First-principles data

formula  symmetry  functional  result
monoclinic Hf2Ti4In3  C2/m, #12  r2SCAN meta-GGA  total DOS at the Fermi energy calculated with SOC 0.49 per eV per atom
hexagonal CeRhPb  P-62m, #189  r2SCAN meta-GGA  maximum integrated spin magnetization within an atomic sphere 0.80 μ_B
rhombohedral Ba6AuIn  R-3, #148  r2SCAN meta-GGA  shear modulus of elasticity 5.5 GPa; elastic modulus 14.2 GPa; Poisson's ratio 0.29; crystallographic density Dx 4.07 g/cc; modulus of hydrostatic compression 11.4 GPa; universal anisotropy index A^U 0.42
monoclinic La3Rh4Al7  C2/m, #12  r2SCAN meta-GGA  computed band-gap energy 0.00 eV